DFT results

scalar-relativistic MP2 run on isolated Mn⁰–La⁰ atom pair, lowest electronic state found, spin-unrestricted (remark: less sure, as one determinant describes the pair poorly; unlike r2SCAN's) finished: net number of unpaired spins (1.8 Å apart) = 0.00, net number of unpaired spins (2 Å apart) = 0.00
transition-state theory on optB88-vdW//r2SCAN+rVV10 run on bare TiN(100) surface, reaction [C2H3O2]* + MoO2Cl2 → Cl* + [C2H3O2]MoO2Cl* at a full inhibitor layer of acetic acid (bound by AcOH → C2H3O2* + ½ H2; 5.6 per nm²), 1.78 nm² cell, gas at 10 Pa (remark: not checked against measurements; from a constrained structure, not a true saddle; in the adsorbed product the ligand only bridges to the surface; with estimated vibrations) finished: log10 of the reverse rate constant in s⁻¹ (400 °C) = 10.3
r²SCAN run on amorphous In-Ga-Zn oxide (In:Ga:Zn = 2:1:2), O atom (bonded to 1 In and 3 Ga at 1.86 to 2.24 Å), defect-free, quenched sample 2 (remark: such values missed their lab check; a learned potential made the glass) finished: quadrupole coupling C_Q of ¹⁷O = -2.01 MHz, field-gradient asymmetry η = 0.43
transition-state theory on optB88-vdW//r2SCAN+rVV10 run on a-SiO2 slab with 4.1 surface OH per nm², reaction O-[C3H9Si]* + Mo(NtBu)2(NMe2)2 → O-Mo(NtBu)2(NMe2)* + [C3H9Si]NMe2 (Mo(NtBu)2(NMe2)2 = bis(tert-butylimido)bis(dimethylamido)molybdenum) at a full inhibitor layer of (dimethylamino)trimethylsilane (bound by SiMe3(NMe2) + H* → SiC3H9* + C2H7N; 2.8 per nm²), 1.45 nm² cell, gas at 10 Pa (remark: not checked against measurements; from a constrained structure, not a true saddle; one patch of a glass that a learned potential made; the slab has a lower form; with estimated vibrations) finished: log10 of the rate constant of the reaction from the adsorbed state in s⁻¹ (250 °C) = -16.2
DLPNO-CCSD(T)/CBS//B3LYP-D4 plus ωB97M-V/SMD solvation with no outer waters run on formation of [BiCl2(H2O)6]⁺ from [BiCl(H2O)7]²⁺ and Cl⁻ in water with loss of H2O (remark: the same calculation in ωB97M-V/SMD missed its lab check; the method's mean absolute error on like measurements is 9.5 log units) finished: log10 of the binding constant at 25 °C = 10.9
r2SCAN + T-matrix and Boltzmann transport run on monoclinic HfO2 [P21/c], vacancy on O's site, threefold O site, neutral, averaged over directions (remark: this method missed its lab check; the host's anharmonic force constants fit less well than usual; a lower structure may have been missed; this charge state may not be the stable one) finished: threshold defect concentration (lowering the lattice thermal conductivity at 300 K by 10%) = 8e+19 cm⁻³
LAK on r2SCAN geometries run on a-InGaZnO4 at a low density of 5.53 g/cm³, O atom (neighbours Ga at 1.81 Å (which has 4 O), Zn at 1.90 Å (4 O), Zn at 1.93 Å (4 O); 3.65 Å from the defect) at an O vacancy holding one H (charge 0; as H on metal; the missing O was bonded to 1 In, 2 Ga and 1 Zn; nearest metals Ga at 1.8 Å, In at 2.5 Å, Ga at 2.6 Å, Zn at 2.6 Å and Zn at 3.3 Å) (remark: not checked against measurements; a learned potential made the glass; it may ionize in a larger cell; this form is never the stable one in HSE06) finished: isotropic ¹⁷O hyperfine coupling = -62.3 MHz, principal ¹⁷O hyperfine value (smallest in size) = -52.9 MHz, principal ¹⁷O hyperfine value (middle in size) = -53.2 MHz, principal ¹⁷O hyperfine value (largest in size) = -80.9 MHz
harmonic transition-state theory on optB88-vdW//rev-vdW-DF2 run on H loss from adsorbed Mo(NH3)(PF3)2 to give Mo(NH2)(PF3)2* and H* on β-Mo2N(001) with Mo/N termination (remark: the same calculation in rev-vdW-DF2 missed its lab check on barriers) finished: log10 of the forward rate constant in s⁻¹ (200 °C) = 4.4, log10 of the forward rate constant in s⁻¹ (300 °C) = 5.9, log10 of the forward rate constant in s⁻¹ (400 °C) = 6.9, log10 of the backward rate constant in s⁻¹ (300 °C, per site at unit coverages) = 0.2
RPBE run on a 5-atom Pt cluster on bare ZrN(100), unreacted with the surface (remark: the same calculation in r2SCAN+rVV10 missed its lab check; a larger cell may hold a lower, longer shape) finished: energy of the heaped or upright form less the flat-lying form = 0.96 eV
r2SCAN+rVV10//rev-vdW-DF2 run on reaction cyclo[CH(Si)CHCHCHCH]* → (Cp)* + Si* on Si-terminated C49-TiSi2(021) (axes a < c < b) (remark: the same calculation in rev-vdW-DF2 missed its lab check) finished: activation barrier from the adsorbed reactant = 0.63 eV
RPBE//rev-vdW-DF2 run on reaction MoCp(CO)2(NO)* + O* → Mo(CO)2(NO)* + cyclo[CH(O)CHCHCHCH]* on Mo(110) (remark: this method puts whole depositions too far uphill) finished: reaction energy (each species adsorbed separately) = 2.14 eV
r2SCAN+rVV10 run on bare Si(100), with buckled dimers (p(2×2)), band of the rock of CH3 bonded to C (mixed with the C-C stretch of CH3 bonded to C; N-C stretch of CH3 bonded to N; the 3rd highest in wavenumber of 4 such; 2 modes per cell) at the reacting site after the step Hf(NEtMe)4 → Hf(NEtMe)3* + NEtMe*, 1.2 nm² cell (remark: the product may have lower forms) finished: harmonic wavenumber of the band's lowest mode = 1000 cm-1, harmonic wavenumber of the band's highest mode = 1019 cm-1, harmonic wavenumber (as seen by a field normal to the surface) = 1011 cm-1, harmonic wavenumber (as seen by a field parallel to the surface) = 1016 cm-1